First-principles data

crystal & space group & functional & EBP − E_VBM [eV] \\
\hline
Cd16O3S13 & P-4m2 & an estimate of the branch point (r2SCAN+rVV10) & 1.49 \\